First-principles data

N2S3O (Cc), at 8 GPa by TASK => theoretical band gap 2.18 eV
monoclinic Fr2Tl2I3Br (Pm) by r2SCAN meta-GGA => theoretical band gap 3.30 eV
rhombohedral VRuF6 (vanadium ruthenium fluoride) (R-3) by AM05 => theoretical band gap 0.00 eV
monoclinic ScInAl2N4 (scandium indium aluminum nitride) (C2/m), -1% biaxial strain in the (001) plane by HSE06 hybrid DFT => theoretical band gap 3.20 eV
SrScPd2Al (I-4m2) by HSE06 hybrid DFT => theoretical band gap 0.00 eV
TlGaSSe (C2/m) by HSE06 hybrid DFT => theoretical band gap 0.94 eV
hexagonal NbTiCN (P-6m2), on the lattice of NbMoCN by r2SCAN meta-GGA => theoretical band gap 0.00 eV
tetragonal NbWC (niobium tungsten carbide) (P4/nmm) by PBEsol+DMFT => theoretical band gap 0.00 eV
orthorhombic PtTe5 (platinum telluride) (Cmmm), at 3 GPa by r2SCAN meta-GGA => theoretical band gap 0.00 eV
monoclinic Mg2Ta2IBr7 (Cm) by HISS => theoretical band gap 0.00 eV
B3 aluminum arsenide, -3% uniaxial strain along [110] by HSE06 hybrid DFT => theoretical band gap 1.82 eV [expt.: unstrained AlAs (F-43m): band gap 2.16 eV (298 K)]
rhombohedral Cs3PS3 (R3m), -0.75% uniaxial strain along [1-100] by r2SCAN+D3(BJ) => theoretical band gap 2.75 eV